Computed values

crystal; symmetry; theory; remark; energy of mixing from Zr3Ti3GeSi2 and Zr3Hf3GeSi2 in the P-62m structure [meV/atom]
Zr3HfTi2GeSi2; Amm2; DFT (LDA); doubtful: it includes the strain energy of another functional's geometry; 5.934